DFT-r2SCAN run on Ba1 Co1 Si2 (Pmmn), Sr incorporated on the Ba sublattice, sublattice concentration 1/8 finished: density of states within about 0.4 eV of the Fermi level = 0.503 states/eV per atom
DFT-r2SCAN run on Ra2 Sn1 (Fm3̄m) finished: lattice constant a = 8.656 Å, density = 5.846 g/cm³, mean distance to the nearest neighbour = 3.748 Å, shortest distance between two atoms = 3.748 Å
DFT-PBEsol run on Al1 C2 Ru1 Zr4 (P6̄m2), N incorporated on the C sublattice, sublattice concentration 1/8 finished: substitution energy = -2.18 eV
DFT-r2SCAN run on AgNi4Sn (F-43m) finished: formation energy = 0.09 eV/atom